W substituting for Ru at the Σ3 (111)[1-10] symmetric tilt grain boundary in CsCl-type RuAl, 3.24 solute atoms per nm²; r2SCAN; shortest tungsten-ruthenium distance: 2.37 Å; shortest tungsten-aluminum distance: 2.64 Å; net Bader charge of the W solute atom: -0.29 e; expansion normal to the boundary relative to the clean boundary: 0.09 Å